Simulation summary

[DFT-r2SCAN] Gd2Ni2Sn (space group Cmmm): number of 5d electrons per gadolinium atom in filled states = 2.3, barycentre of the filled part of the Gd 5d band referenced to the Fermi energy = -2.36 eV, number of 4f electrons per gadolinium atom in filled states = 7.1, barycentre of the filled part of the Gd 4f band referenced to the Fermi energy = -5.13 eV, number of 3d electrons per nickel atom in filled states = 8.9, barycentre of the filled part of the Ni 3d band referenced to the Fermi energy = -1.87 eV
[DFT-r2SCAN] Na2MnAlS4 (space group I-4, #82): number of 3d electrons per manganese atom in filled states = 5.3, mean energy of the filled manganese 3d states measured from the valence band edge = -2.63 eV, number of 3p electrons per aluminum atom in filled states = 1.7, number of 3p electrons per sulfur atom in filled states = 4.9, mean energy of the filled sulfur 3p states measured from the valence band edge = -2.03 eV
[r2SCAN+rVV10] BaIn2Te2Se2 (space group Cccm, #66): number of 5p electrons per barium atom in filled states = 6.0, mean energy of the filled barium 5p states measured from the valence band edge = -12.61 eV, number of 5s electrons per indium atom in filled states = 1.1, mean energy of the filled indium 5s states measured from the valence band edge = -5.39 eV, number of 5p electrons per indium atom in filled states = 1.7, number of 5s electrons per tellurium atom in filled states = 1.8
[DFT-r2SCAN] La8Zn2Al (space group C2/m, #12): number of 3p electrons per aluminum atom in filled states = 2.0, barycentre of the filled part of the Al 3p band referenced to the Fermi energy = -1.40 eV
[r2SCAN+rVV10] Cs2CaHgSb2 (space group Ibam): number of 5p electrons per cesium atom in filled states = 6.0, mean energy of the filled cesium 5p states measured from the valence band edge = -9.41 eV, number of 5d electrons per mercury atom in filled states = 10, mean energy of the filled mercury 5d states measured from the valence band edge = -6.57 eV, number of 5s electrons per antimony atom in filled states = 1.8, mean energy of the filled antimony 5s states measured from the valence band edge = -8.14 eV
[DFT-r2SCAN] NdCdTl (space group P6_3/mmc, #194): number of 5d electrons per neodymium atom in filled states = 2.3, barycentre of the filled part of the Nd 5d band referenced to the Fermi energy = -1.81 eV, number of 4d electrons per cadmium atom in filled states = 9.9, barycentre of the filled part of the Cd 4d band referenced to the Fermi energy = -9.19 eV, number of 6s electrons per thallium atom in filled states = 1.4, barycentre of the filled part of the Tl 6s band referenced to the Fermi energy = -6.97 eV
[DFT-r2SCAN] In5Ga2 (space group P4/mbm, #127): number of 4p electrons per gallium atom in filled states = 1.8, barycentre of the filled part of the Ga 4p band referenced to the Fermi energy = -3.91 eV
[DFT-r2SCAN] HfNiCuIn (space group F-43m, #216): number of 5d electrons per hafnium atom in filled states = 3.3, barycentre of the filled part of the Hf 5d band referenced to the Fermi energy = -2.57 eV, number of 3d electrons per nickel atom in filled states = 8.9, barycentre of the filled part of the Ni 3d band referenced to the Fermi energy = -1.86 eV, number of 3d electrons per copper atom in filled states = 9.7, barycentre of the filled part of the Cu 3d band referenced to the Fermi energy = -3.58 eV